First-principles data

Calculations on the complexation equilibrium [Cd(H2O)7]²⁺ + CH2N5⁻ ⇌ [Cd(CH2N5)(H2O)5]⁺ + 2 H2O in water (ligand, in any protonation state: 5-aminotetrazolate) with DLPNO-CCSD(T)/CBS//B3LYP-D4 plus ωB97M-V/SMD solvation with no outer waters (remark: the same calculation in ωB97M-V/SMD missed its lab check; the method's mean absolute error on like measurements is 9.5 log units) yield a base-10 logarithm of the binding constant K at 25 °C of 5.8.

With ωB97M-V/SMD//B3LYP-D4 with 12 explicit outer waters plus a DLPNO-CCSD(T) correction found without them, we obtain for the reaction of [Pb(NH3)2(H2O)2]²⁺ with NH3 in water to give [Pb(NH3)3(H2O)2]²⁺ (remark: the same calculation in ωB97M-V/SMD missed its lab check; the method's mean absolute error on like measurements is 2.3 log units) a base-10 logarithm of the binding constant K at 25 °C of 2.1.

Calculations on the solution-phase equilibrium C3H2O4²⁻ + [Hg(H2O)6]²⁺ ⇌ [Hg(C3H3O4)(OH)(H2O)2]⁰ + 3 H2O (solvent: water) (ligand, in any protonation state: malonate) with DLPNO-CCSD(T)/CBS//B3LYP-D4 plus ωB97M-V/SMD solvation with no outer waters (remark: the same calculation in ωB97M-V/SMD missed its lab check; the method's mean absolute error on like measurements is 9.5 log units) yield a base-10 logarithm of the binding constant K at 25 °C of 23.1.

With PBE0-D3(BJ)/SMD//B3LYP-D4 with no outer waters, we obtain for [Co(H2O)6]²⁺ + C2H2N3⁻ = [Co(C2H2N3)(H2O)5]⁺ + H2O (aqueous) (ligand, in any protonation state: 1,2,4-triazole) (remark: the same calculation in ωB97M-V/SMD missed its lab check; the method's mean absolute error on like measurements is 8.8 log units) a base-10 logarithm of the binding constant K at 25 °C of 10.5.

Calculations on [Al(H2O)6]³⁺(aq) + C2H3O3⁻(aq) ⇌ [Al(C2H3O3)(H2O)4]²⁺(aq) + 2 H2O (ligand, in any protonation state: glycolate) with LC-ωPBE-D3(BJ)/SMD//B3LYP-D4 with no outer waters (remark: the same calculation in ωB97M-V/SMD missed its lab check; the method's mean absolute error on like measurements is 8.8 log units) yield a base-10 logarithm of the binding constant K at 25 °C of 12.3.

With ωB97M-V/SMD//B3LYP-D4 with 12 explicit outer waters, we obtain for [HfF3(H2O)5]⁺(aq) + F⁻(aq) ⇌ [HfF4(H2O)2](aq) + 3 H2O (remark: this method missed its lab check; the method's mean absolute error on like measurements is 1.8 log units) a base-10 logarithm of the binding constant K at 25 °C of 2.4 and a Δ_rG⦵(25 °C) of -13.6 kJ mol⁻¹.

With PBE0-D3(BJ)/SMD//B3LYP-D4 with no outer waters, we obtain for the reaction [Ga(H2O)6]³⁺ + C7H5O2⁻ ⇌ [Ga(C7H5O2)(H2O)5]²⁺ + H2O in aqueous solution (ligand, in any protonation state: benzoate) (remark: the same calculation in ωB97M-V/SMD missed its lab check; the method's mean absolute error on like measurements is 8.8 log units) a base-10 logarithm of the binding constant K at 25 °C of 14.3.

Calculations on the aqueous equilibrium [Ag(CN)(H2O)2] + CN⁻ ⇌ [Ag(CN)2]⁻ + 2 H2O (ligand, in any protonation state: cyanide) with ωB97M-V/C-PCM//B3LYP-D4 with no outer waters (remark: the same calculation in ωB97M-V/SMD missed its lab check) yield a base-10 logarithm of the binding constant K at 25 °C of 15.2.

With r2SCAN-D4/SMD//B3LYP-D4 with no outer waters, we obtain for [Co(H2O)6]²⁺ + Br⁻ = [CoBr(H2O)5]⁺ + H2O in aqueous solution (remark: the same calculation in ωB97M-V/SMD missed its lab check; the method's mean absolute error on like measurements is 8.8 log units) a base-10 logarithm of the binding constant K at 25 °C of 5.9.

With LC-ωPBE-D3(BJ)/SMD//B3LYP-D4 with no outer waters, we obtain for the complex formation equilibrium C6H5N3 + [Mn(H2O)6]²⁺ ⇌ [Mn(C6H5N3)(H2O)5]²⁺ + H2O in aqueous medium (ligand, in any protonation state: benzotriazole) (remark: the same calculation in ωB97M-V/SMD missed its lab check; the method's mean absolute error on like measurements is 8.8 log units) a base-10 logarithm of the binding constant K at 25 °C of 0.2.

Calculations on the conversion of [Ni(H2O)6]²⁺ to the neutral complex [Ni(C8H4O4)(H2O)5] in aqueous solution by uptake of C8H4O4²⁻ and loss of H2O (ligand, in any protonation state: phthalate) with PBE0-D3(BJ)/SMD//B3LYP-D4 with 12 explicit outer waters (remark: the same calculation in ωB97M-V/SMD missed its lab check; the method's mean absolute error on like measurements is 2.2 log units) yield a base-10 logarithm of the binding constant K at 25 °C of 8.2.

With ωB97M-V/SMD//B3LYP-D4 with 12 explicit outer waters, we obtain for the aqueous equilibrium [Cd(H2O)7]²⁺ + C2H4O7P2⁴⁻ ⇌ [Cd(C2H4O7P2)(H2O)4]²⁻ + 3 H2O (ligand, in any protonation state: 1-hydroxyethane-1,1-diphosphonate) (remark: this method missed its lab check; the method's mean absolute error on like measurements is 1.8 log units) a base-10 logarithm of the binding constant K at 25 °C of 12.8 and a Δ_rG⦵(25 °C) of -73.2 kJ mol⁻¹.

With r2SCAN-D4/SMD//B3LYP-D4 with 12 explicit outer waters, we obtain for the reaction [GeF5(H2O)]⁻ + F⁻ ⇌ [GeF6]²⁻ + H2O in aqueous solution (remark: the same calculation in ωB97M-V/SMD missed its lab check; the method's mean absolute error on like measurements is 1.9 log units) a base-10 logarithm of the binding constant K at 25 °C of 1.6.

Calculations on the reaction [Fe(H2O)6]³⁺ + CH3S⁻ ⇌ [Fe(CH3S)(H2O)5]²⁺ + H2O in aqueous solution (ligand, in any protonation state: methanethiolate) with ωB97M-V/SMD//B3LYP-D4 with 12 explicit outer waters (remark: this method missed its lab check; the method's mean absolute error on like measurements is 1.8 log units; a structure keeps a stray imaginary mode; a ligand is largely a radical, so the oxidation state is only formal) yield a base-10 logarithm of the binding constant K at 25 °C of 9.8 and a Δ_rG⦵(25 °C) of -55.8 kJ mol⁻¹.

With ωB97M-V/SMD//B3LYP-D4 with no outer waters, we obtain for the complex formation equilibrium C3H4N2 + [Cu(H2O)6]²⁺ ⇌ [Cu(C3H4N2)(H2O)5]²⁺ + H2O in aqueous medium (ligand, in any protonation state: pyrazole) (remark: this method missed its lab check; the method's mean absolute error on like measurements is 8.1 log units) a base-10 logarithm of the binding constant K at 25 °C of 4.2 and a Δ_rG⦵(25 °C) of -24.0 kJ mol⁻¹.

Calculations on the complex formation equilibrium NH2OH + [Mn(H2O)6]²⁺ ⇌ [Mn(NH2OH)(H2O)5]²⁺ + H2O in aqueous medium (ligand, in any protonation state: hydroxylamine) with ωB97M-V/C-PCM//B3LYP-D4 with no outer waters (remark: the same calculation in ωB97M-V/SMD missed its lab check) yield a base-10 logarithm of the binding constant K at 25 °C of 0.8.